Simulation summary

* tetragonal CaGa2S4 in I422, No. 97: MACE-MPA-0 (machine-learned potential) (remark: without LO-TO splitting) top zone-centre optical mode 380 1/cm
* hexagonal Ti3Zr3VBi2 in P-62m, No. 189: PET-OMat-S (machine-learned potential) (remark: without LO-TO splitting) top zone-centre optical mode 268 1/cm
* tetragonal MoPt2Cu in I4/mmm, No. 139: MACE-MPA-0 (machine-learned potential) (remark: without LO-TO splitting) top zone-centre optical mode 202 1/cm
* tetragonal Cu12InSn2 in I4/m, No. 87: PET-OMAD-S (machine-learned potential) (remark: without LO-TO splitting) top zone-centre optical mode 202 1/cm